Simulation summary

## (001) AgHoTe2 surface (space group #113)
r2SCAN meta-GGA results
remark: 4f levels left out
electron affinity (semilocal DFT): 3.87 eV
ionization energy (IE) calculated with a semilocal XC functional: 4.96 eV

## ThP2N4 (space group C2)
HSE06 hybrid DFT results
calculated energy band gap: 3.01 eV